{"compound": "Me-amd adsorbates on Ni2Al3(10-11) with Al termination", "system": "1.21 nm² cell, Me-amd: N,N'-dimethylacetamidinate", "method": "RPBE//rev-vdW-DF2", "remark": "not checked against measurements; a forced packing, past saturation", "average formation energy ΔE_form per adsorbed species at 5.0 adsorbates/nm², with gaseous CH4, NH3 and H2 as references [eV]": 6.38}